DFT results

compound; system; theory; remark; removal energy at the easiest site found, with any ligands taken from the surface [eV]
H-terminated Si(111) (one H per top Si atom) with 5.2 H per nm² replaced by I; removal of one surface atom as SiI(g), 1.15 nm² cell; RPBE//r²SCAN+rVV10; "not checked against measurements; an upper bound"; 4.57